Simulation summary

We ran DFT-PBE on tetragonal YMnBi2 (space group I4/mmm, tetragonal) (+1.5% equibiaxial strain in (100)) and found that its density of states within about 0.2 eV of the Fermi level is 0.516 states/eV per atom, its spin polarisation near the Fermi level is -46.84 %, its largest spin moment on one atom is 3.854 μB, its energy relative to the unstrained cell is 2.728 meV/atom and its mean in-plane stress, positive in tension is 1.253 GPa.
We ran DFT-PBE on bcc gold and found that its density of states within about 0.2 eV of the Fermi level is 0.284 states/eV per atom and its mean Fermi velocity is 14.02 10⁵ m/s.
When Hf3TiN4 (space group C2/m) is calculated with PW91, the density of states within about 0.2 eV of the Fermi level is 0.382 states/eV per atom.
When hexagonal Mg2MoN2Br (space group P-6m2, hexagonal) is calculated with DFT (LDA) (remark: doubtful), the density of states within about 0.2 eV of the Fermi level is 0.376 states/eV per atom.